First-principles data

Na₃LaTa₄O₁₂ (Im3̄, no. 204) / GGA-PBEsol / B0 148 GPa
Mg5ZnSn6Sb12 (I-4) / r²SCAN / cell volume per atom 34 Å3/atom
In₄Bi₃ (P2₁/m, no. 11), (010) surface / r2SCAN+rVV10 / vacuum work function 4.1 eV
CaTe2 (Pa-3), temperature: 600, bands: hse06, doping: 21 / Boltzmann transport at a constant relaxation time (r2SCAN's bands fitted to HSE06's, with spin-orbit coupling) / Seebeck coefficient at 600 K and an electron concentration of 10²¹ cm⁻³ in the constant relaxation time approximation -203 μV K⁻¹ / electron conductivity effective mass at n = 10²¹ cm⁻³ and 600 K 5.50 m0 / complexity factor Nv*K* for n-type doping of 10²¹ carriers/cm³ at 600 K 0.8 / maximum n-type power factor at 600 K (τ = 10 fs) 21.0 μW/(cm K²) / doping-optimised n-type power factor along the most favourable axis at 600 K for a 10 fs scattering time 21.0 μW/(cm K²) / ratio of the maximum n-type power factor along the best axis to the worst-axis power factor at the same carrier concentration and 600 K 1.0
Cs₂CuVTe₃S (P1̄, no. 2), temperature: 300 / r²SCAN / lattice contribution to the c-axis thermal conductivity at room temperature from Boltzmann transport theory at the r2SCAN level 0.19 W/(m·K)
CuTa3O8 (C2/c) / r2SCANh / calculated energy band gap 1.8 eV
Sn3As4 (P-43m), (100) surface / r2SCAN+rVV10 / ionization energy 5.0 eV
Li2CaYPd2SnSb (P-4m2) / r2SCAN+rVV10 / net magnetic moment μ 0.0 μB/atom
zinc-blende GeC (F-43m), temperature: 300 / Boltzmann equation in r2SCAN / average lattice thermal conductivity at room temperature (r2SCAN) 286.8 W/(m·K) / worst-direction phonon thermal conductivity kph at room temperature (Boltzmann transport, r2SCAN) 286.77 W/(m·K) / κph anisotropy ratio (max/min, 300 K, r2SCAN-BTE) 1.00 / ⟨Γ/ω⟩ (phonon BTE, r2SCAN, 300 K) 0.06 % / relative coherence contribution to the lattice thermal conductivity at room temperature (BTE, r2SCAN) 0.63 %
AgAuSb2Te2 (Cc), temperature: 600, bands: hse06, carriers: holes, doping: 19 / perturbation theory (r2SCAN) / high-frequency dielectric constant ε∞ used in the AMSET calculation 29.7
Be₁₅CrO₁₆ (P4̄m2, no. 115) / r2SCAN+U / formation energy -3.0 eV atom⁻¹
ZnGa₂GeN₄ (I4̄2m, no. 121), temperature: 300, grain: 2 / r²SCAN / largest eigenvalue of κ_lat (r2SCAN, phonon BTE, T = 300 K) 91.96 W/(m·K) / average lattice thermal conductivity κL at room temperature without isotope scattering (Boltzmann transport equation, r2SCAN) 98.13 W/(m·K) / Γ_4ph/Γ_total of heat-carrying phonons at room temperature (r2SCAN, BTE) 3.4 % / phonon mean-free-path at a normalised accumulated thermal conductivity of 0.5 at room temperature (Peierls–Boltzmann equation, r²SCAN) 355.2 nm / lattice thermal conductivity κa at room temperature from r2SCAN BTE calculations 87.01 W/(m·K) / κ_lat,b (300 K, BTE, r2SCAN) 87.01 W/(m·K)
CdIn3AsSe4 (P1) / r²SCAN / high-frequency dielectric constant 7.53
Rb₂BaCu (P3̄m1, no. 164), spin-orbit: if heavy / anisotropic Eliashberg theory in r2SCAN / superconducting transition temperature from anisotropic Eliashberg theory in r2SCAN, including any correction for spin-orbit coupling 0.0 K
Rb₄LiSn₈TeBr₁₉ (P1, no. 1) / HSEsol / calculated electronic band gap Eg with SOC included 2.57 eV / decomposition energy ΔEd (compound minus competing phases) 24 meV atom⁻¹
Cs2CrTe2 (Ibam), (130) surface / r²SCAN / surface energy σ 0.1 J m⁻²